First-principles data

Formula, Symmetry, System, Functional, Result
Ba2Sr4N3H3, C2/m, +1% biaxial strain in the (010) plane, HSE06, d_max from N to its first coordination shell 2.696 angstrom; out-of-plane strain normal to (010) -0.442 %
KH2OCl, Pmma, -, MACE-MPA-0+D3(BJ) (machine-learned potential), heat of formation -1.6 eV/atom
ordered Si0.5Ge0.375Sn0.125, Pmm2, (010)-plane biaxial strain: +4.5%, SevenNet-l3i5 (machine-learned potential), strain energy per atom 31.38 meV/atom; mean in-plane stress (negative in compression) 4.503 GPa
Sr2SiO4, I4/mmm, -, WC, V/N 12 Å³/atom
Ca3Ga4Si2, C2/m, +1% uniaxial strain along [100], PET-MAD-S 1.6 (machine-learned potential), strain energy per atom 0.498 meV/atom; axial stress under uniaxial loading (tensile positive) 0.719 GPa
Zr2CrAg, P4/mmm, -, PBEsol, mean density of states in a window of roughly ±0.2 eV centred on EF 1.024 states/eV per atom; average electron speed at the Fermi level 3.063 10⁵ m/s; Voigt–Reuss–Hill shear modulus 26.25 GPa; Hill-averaged Young's modulus 73.56 GPa; stiffness matrix element C11 187.4 GPa; stiffness matrix element C12 90.99 GPa
LiSc2Ni, P4/mmm, -, MACE-MPA-0 (machine-learned potential), V/N 19 Å³/atom
Pu2Rh2In, P4/mbm, "+2.4% uniaxial strain along [100], other dimensions held", PBEsol, calculated bandgap 0.0 eV